Q: What does HSE give for the aluminum-aluminum pair (Al<sub>Si</sub>–Al<sub>Si</sub>) in diamond cubic Si (net spin moment: 1 μB for charge -1, 0 μB for charge -2) (remark: the pair isn't bound at some charges; such values missed their lab check)?
A: The emission width at 0 K (hole capture at charge -2) is 0.17 eV.

Task: estimate the r²SCAN result for the calcium-manganese pair (Ca<sub>Ga</sub>–Mn<sub>Ga</sub>) in wurtzite GaN in P6<sub>3</sub>mc (net spin moment: 4 μB for charge -1, 5 μB for charge -2) (remark: the pair isn't bound at some charges; such values missed their lab check).
Answer: emission width at 0 K (hole capture at charge -2) 0.42 eV